Computed values

Formula & Symmetry & System & Theory & Density of states N(E) averaged over approximately E_F ± 0.4 eV [states/eV per atom] \\
\hline
YbB2 & P6/mmm & C substituting for B, 1 in 36 & GGA-PBEsol & 2.854 \\
AgAuBiInSn & P3m1 & - & r²SCAN+D3(BJ)-ATM & 0.372 \\